crystal; space group; case; method; remark; isotropic ⁷³Ge hyperfine coupling a [MHz]; axial ⁷³Ge hyperfine coupling b (A∥ = a + 2b) [MHz]
zinc-blende SiGe; -; point defect Co_i, an ordered alloy, charge 0, spin 3/2, about Td symmetry, nucleus: Ge with 4 Si at 2.40 to 2.41 Å, 4.86 Å from the atom with the most spin, mean of 4 alike; DD-PBE0 on HSE06 geometries; the isotropic part lacks core polarization; -9.13; -0.16
germanium (Ge); -; (C_Ge + S_Ge) complex, at the measured lattice, charge +1, spin 1/2, about C3v symmetry, nucleus: Ge with 4 Ge at 2.44 to 2.45 Å, 6.37 Å from the atom with the most spin, mean of 3 alike; r²SCAN on HSE06 geometries; the isotropic part lacks core polarization; -1.78; -0.38
α-quartz GeO2; P3121; N on O's site next to N on O's site, charge -1, spin 1/2, about C1 symmetry, nucleus: Ge with 3 O at 1.74 to 1.76 Å and 1 N at 1.81 Å, 1.81 Å from the atom with the most spin; HSE; "this charge is never the stable one; the isotropic part lacks core polarization"; 21.6; -0.56